Computed values

Crystal & System & Functional & Remark & Principal ⁷⁵As hyperfine value (smallest in size) [MHz] & Principal ⁷⁵As hyperfine value (middle in size) [MHz] & Principal ⁷⁵As hyperfine value (largest in size) [MHz] \\
\hline
zinc-blende gallium(III) arsenide & Ga vacancy, charge -1, spin 1, about C3v symmetry, nucleus: As with 4 Ga at 2.45 to 2.47 Å, 4.12 Å from the atom with the most spin, mean of 3 alike & HSE & probably depends on the cell's size; the isotropic part lacks core polarization; in a test radical the isotropic part was over 25% off the all-electron value & -1.01 & -1.31 & 16.7 \\